Simulation summary

Calculations on the (101) surface of C16 Zr2Ni (space group I4/mcm) (4.0 Å film) with DFT (LDA) yield a DOS near EF (about ±0.2 eV) of 1.262 states/eV per atom.